## hexagonal InB2N3 (space group P63/m)
rVV10 results
CBM effective mass: 0.32 mₑ

## cubic YPtAu4 (space group F-43m)
HSE06 results
theoretical energy band gap: 0.00 eV

## W2VSnS8 (space group P3m1)
rev-vdW-DF2 results
ΔEf: -0.64 eV per atom

## tetragonal CePtSi (space group I41md), at 1.5 GPa
HSE06 results
D(E) averaged from about 0.2 eV below to about 0.2 eV above EF: 0.780 states/eV per atom

## monoclinic CsLiCdSe2 (space group Cm)
HSE06 results
energy difference ΔE with respect to the I-4m2 ordered configuration: 19.42 meV/atom

## Ru4Ni (space group Immm)
LAK results
D(E) averaged from about 0.2 eV below to about 0.2 eV above EF: 0.908 states/eV per atom

## tetragonal Pb5S4Se (space group I4/m)
MGGAC results
orientationally averaged effective hole mass (harmonic average): 0.138 mₑ

## monoclinic MgCdHg4Zn2Te8 (space group Cm)
r2SCAN results
ΔEf: -0.41 eV per atom

## cubic CuVO3 (space group Im-3)
PBEsol results
remark: doubtful: two programs disagree under PBEsol
589 nm reflectivity: 29.39 %
589 nm extinction coefficient: 1.524
193 nm extinction coefficient: 1.004

## rhombohedral RbBrCl2 (space group R-3m), +2% biaxial strain in the (0001) plane
RS-DDH results
theoretical energy band gap: 5.08 eV

## LaScAl2O6 (space group Imm2), +1.6% biaxial strain in the (001) plane, other dimensions held
vdW-DF results
orientationally averaged effective hole mass (harmonic average): 1.196 mₑ

## cotunnite hafnium oxide, +3% biaxial strain in the (001) plane, other dimensions held
r2SCAN results
CBM effective mass: 1.12 mₑ